First-principles data

1. YScO$_{2}$(O$_{2}$) (Cm), at 600 K: r2SCAN ω at 50% κ$_{ph}$ accumulation 98 cm-1, ω at 90% κ$_{ph}$ accumulation 226 cm-1
2. Mn$_{2}$CrTaO$_{6}$ (R3), at 300 K: r2SCAN+U ω at 50% κ$_{ph}$ accumulation 51 cm-1, ω at 90% κ$_{ph}$ accumulation 163 cm-1
3. MgZnGeO$_{4}$ (P4$_{1}$22), at 600 K: r2SCAN ω at 50% κ$_{ph}$ accumulation 74 cm-1, ω at 90% κ$_{ph}$ accumulation 140 cm-1
4. AuIrS$_{2}$ (R$\bar{3}$m), at 300 K: r2SCAN ω at 50% κ$_{ph}$ accumulation 62 cm-1, ω at 90% κ$_{ph}$ accumulation 134 cm-1